DFT results

Within r²SCAN, Pt8In (I4/mmm) is found to have a density of states within about 0.4 eV of the Fermi energy of 0.918 states/eV per atom, an isotropic shear modulus μ (Hill approximation) of 66.45 GPa, a Hill-averaged Young's modulus of 183.0 GPa, a single-crystal elastic constant C11 of 355.0 GPa, a single-crystal elastic constant C12 of 175.2 GPa and a single-crystal elastic constant C13 of 214.4 GPa.
orthorhombic lanthanum rhodium zinc germanide (La₂Rh₄ZnGe₃) (C222) was studied in HSE06, where its density of states within about 0.4 eV of the Fermi energy equals 0.476 states/eV per atom.
Within AM05, orthorhombic manganese vanadium platinum carbide (MnV₄PtC₂) (Immm) is found to have a density of states within about 0.4 eV of the Fermi energy of 0.649 states/eV per atom.
Within r²SCAN, Mg substituting for Ca (Mg_Ca) in trigonal Ba-Ca-Pt-Ga compound BaCaPt₂Ga₂ (P3̄m1) (on 1 of 4 sublattice sites) is found to have a density of states within about 0.4 eV of the Fermi energy of 0.538 states/eV per atom.
Within vdW-DF-cx, tetragonal Mg-Pd-Bi compound Mg₂PdBi (P4/mmm) is found to have a density of states within about 0.4 eV of the Fermi energy of 0.350 states/eV per atom.
A neutral vacant Ba site (Va_Ba) (16-fold site) in hexagonal Ba-Sr-Ga-Al compound Ba₄SrGaAl₅ (P6̄m2) (calculated in a cell of 44 atoms) was studied in PBEsol, where its density of states within about 0.4 eV of the Fermi energy equals 0.694 states/eV per atom.
triclinic Sr-Pd-Sn compound Sr₃Pd₄Sn₇ (P1̄) was studied in rMS-RPBEl, where its density of states within about 0.4 eV of the Fermi energy equals 0.442 states/eV per atom.
Sb substituting for Se (next to 1 Bi and 3 In) in In2BiSe4 (Imma) (1 in 16) was studied in r²SCAN+SOC, where its density of states within about 0.4 eV of the Fermi energy equals 0.258 states/eV per atom.
Hf2Ga5 (P4/mbm) was studied in LDA, where its density of states within about 0.4 eV of the Fermi energy equals 0.483 states/eV per atom.
Ni substituting for Sn (Ni_Sn) in L12 Pt₃Sn (Pm3̄m) (on 1 of 8 sublattice sites) was studied in LDA, where its density of states within about 0.4 eV of the Fermi energy equals 0.738 states/eV per atom and its largest atomic spin magnetic moment equals 0.001 Bohr magnetons.
Within HISS, Co substituting for Ni (Co_Ni) in tetragonal titanium nickel boride (Ti₂NiB₂) (P4/mbm) (on 1 of 8 sublattice sites) is found to have a density of states within about 0.4 eV of the Fermi energy of 0.281 states/eV per atom.
Al substituting for Mg (Al_Mg) in tetragonal Mg-Ti-Ta compound MgTiTa (P4/nmm) (x_Al = 25%) was studied in PBEsol, where its density of states within about 0.4 eV of the Fermi energy equals 0.966 states/eV per atom.
Within vdW-DF2, a neutral vacant Te site (Va_Te) (site 2 of 2) in monoclinic indium telluride (In₅Te₆) (C2/m) (calculated in a cell of 33 atoms) is found to have a density of states within about 0.4 eV of the Fermi energy of 0.308 states/eV per atom.
Ca substituting for La (Ca_La) in hexagonal lanthanum palladium phosphide (LaPdP) (P6₃/mmc) (on 1 of 8 sublattice sites) was studied in WC (remark: doubtful), where its density of states within about 0.4 eV of the Fermi energy equals 0.241 states/eV per atom.
tetragonal lanthanum manganese iron silicide (LaMnFeSi₂) (I4̄m2) was studied in HSE06, where its density of states within about 0.4 eV of the Fermi energy equals 0.376 states/eV per atom, its spin polarization near E_F equals -27.63 % and its largest atomic spin magnetic moment equals 3.824 Bohr magnetons.
Within PBEsol, a neutral N vacancy (site 1 of 5) in Al2B4N5As (Cm) (24-atom cell) is found to have a density of states within about 0.4 eV of the Fermi energy of 0.090 states/eV per atom.
A neutral vacant Pt site (Va_Pt) (next to 2 Pt, 8 Si and 4 W) in tetragonal titanium tungsten platinum silicide (TiWPt₂Si₄) (P4/mmm) (calculated in a cell of 32 atoms) was studied in PBEsol, where its density of states within about 0.4 eV of the Fermi energy equals 0.535 states/eV per atom.
Zr substituting for Ti (Zr_Ti) in hexagonal titanium iridium germanide (TiIrGe) (P6̄2c) (on 1 of 12 sublattice sites) was studied in r²SCAN+SOC, where its density of states within about 0.4 eV of the Fermi energy equals 0.367 states/eV per atom.
orthorhombic lanthanum cobalt platinum germanide (La₂CoPt₃Ge₄) (C222) was studied in HISS, where its density of states within about 0.4 eV of the Fermi energy equals 0.355 states/eV per atom, its spin polarization near E_F equals -4.93 % and its largest atomic spin magnetic moment equals 1.929 Bohr magnetons.
Mg substituting for Mo (Mg_Mo) in A15 Mo₃Sn (on 1 of 24 sublattice sites) was studied in SOGGA, where its density of states within about 0.4 eV of the Fermi energy equals 0.562 states/eV per atom.
As substituting for In (As_In) in D019 Ti₃In (P6₃/mmc) (x_As = 25%) was studied in LDA, where its density of states within about 0.4 eV of the Fermi energy equals 1.211 states/eV per atom.
HfZrNb2Sn2 (I4mm) was studied in OFR2, where its density of states within about 0.4 eV of the Fermi energy equals 0.596 states/eV per atom.
P substituting for Te (P_Te) (site 2 of 7) in trigonal HfPd₃Te₇Se (P3m1) (on 1 of 21 sublattice sites) was studied in HSE06, where its density of states within about 0.4 eV of the Fermi energy equals 0.347 states/eV per atom.
Mo substituting for Hf (Mo_Hf) (site 1 of 3) in rhombohedral hafnium titanium vanadium nitride (Hf₃Ti₃VN₇) (R3m) (x_Mo = 16.7%) was studied in PBEsol, where its density of states within about 0.4 eV of the Fermi energy equals 0.453 states/eV per atom.